1. La2O3 (space group R-3c), (0001) surface, 7.7 Å film: DFT-HSE06 theoretical lowest direct bandgap 3.372 eV [observed: La2O3 (C-form, Ia-3): optical gap = 5.6 eV (film, onset of strong absorption, UV absorption edge)]